DFT results

According to rev-vdW-DF2, AlCl₂ adsorbed on the Mo(111) surface has a shortest adsorbate-to-substrate Al–Mo bond distance of 2.66 Å, a shortest adsorbate-to-substrate Cl–Mo bond distance of 2.48 Å and a maximum Al-Cl bond length within the adsorbate of 2.37 Å.